Calculated properties

When the surface reaction MoOCl4* + B* ⟶ MoOCl3* + BCl* on the Mo(321) slab is calculated with RPBE//rev-vdW-DF2 (remark: this method puts whole depositions too far uphill), the surface reaction energy ΔE, each adsorbate in its own cell is -0.94 eV. When the reaction AlMe3 → AlCH3* + CH3* + CH3* (in which further bonds part too; AlMe3 = trimethylaluminium) on Ru(0001) (clean surface) (1.01 nm² cell) is calculated with RPBE//r²SCAN+rVV10 (remark: not checked against measurements; other bonds change too), the adsorbed-product state energy with respect to the isolated reactants (with annealing of the surface) is -1.40 eV. When the reaction O-HfCl3* + H → O-HfCl2* + HCl (ligand's removal by a hydrogen atom; following O-H* + HfCl4 → O-HfCl3* + HCl; the grafted Hf is bonded to one O and one OH of the surface) on α-cristobalite SiO2(101) terminated by 4.9 non-geminal single silanol groups per nm² (1.63 nm² cell) is calculated with ωB97M-V//r²SCAN+rVV10 (remark: not checked against measurements), the reaction energy ΔE, separated reactants → separated products is 0.82 eV, the reaction energy ΔE, separated reactants → separated products, at the most favorable site found is 0.74 eV, the ΔE_rxn from the separated reactants to the adsorbed products, prior to desorption is 0.51 eV and the ΔE_des of the gaseous product is 0.31 eV.